Calculated properties

Within DFT-PBEsol, Mg7La (#123) (+2% biaxial strain in the (001) plane, other dimensions held) is found to have a mean nearest-neighbour distance of 3.178 Å, a minimum distance from La to its nearest neighbors of 3.321 Å and a maximum distance from La to its first-shell neighbors of 3.584 Å.
Within SevenNet-0 (machine-learned potential), La2PbTiO6 (R-3) (remark: without LO-TO splitting) is found to have a top zone-centre optical mode of 612 cm⁻¹.
Within RPBE, HfNi2Si2 (I4/mmm) (+2% biaxial strain in the (100) plane) is found to have a mean density of states in a window of roughly ±0.2 eV centred on E_F of 0.554 states/eV per atom.
Within HSE06@PBE, W2Mo2Se5Te3 (P3m1) (+2.4% shear strain between [11-20] and [1-100]) is found to have a calculated energy gap of 0.72 eV.
Within DFT-PBE, TiCoNiSi6 (#156) (+1.5% shear strain between [0001] and [11-20]) is found to have a mean density of states in a window of roughly ±0.2 eV centred on E_F of 0.260 states/eV per atom, an E_strain of 0.971 meV/atom and a σ_shear of 1.462 GPa.
Within DFT-PBE, SmDyCrSi2 (C2/m) is found to have an average volume per atom of 20.7 Å³ per atom.
Within DFT-PBE, K2WO4 (Fd-3m) is found to have an E_f of -2.17 eV/atom. In experiments on K2WO4 (monoclinic, C2/m), the formation enthalpy is -1580 kJ/mol.
SnZn4S5 (R3m) was studied in DFT (r2SCAN), where its calculated energy gap equals 1.75 eV.